First-principles data

formula	symmetry	system	theory	remark	result
AlB2-type yttrium diboride	-	external pressure of 12 GPa	BLYP	-	near-Fermi-level density of states (DOS, window half-width ≈ 0.2 eV) 0.319 states/eV per atom; mean Fermi velocity ⟨v$_F$⟩ 5.907 10⁵ m/s; Drude ħω_p (rms average over x, y and z) 5.141 eV; free-carrier plasma energy in the ab plane 5.345 eV; ħω_p,c 4.708 eV; (ρλ)_avg over directions 11.62 10⁻¹⁶ Ω m²
TaSi	Pm-3m	-	PW91	doubtful	mean Fermi velocity ⟨v$_F$⟩ 4.798 10⁵ m/s